DFT results

Compound  Symmetry  Theory  Result
ordered W0.5Mo0.5F3  R-3, #148  r2SCAN+U+rVV10  theoretical density 6.01 g/cc; E_hull (compound itself excluded from the hull) -1 meV atom⁻¹
La2RuOs3  R-3m, #166  Meep, on r2SCAN+rVV10  extinction ratio of the wire grid at 248 nm 29.0 dB; WGP transmission T (λ = 248 nm) 50 %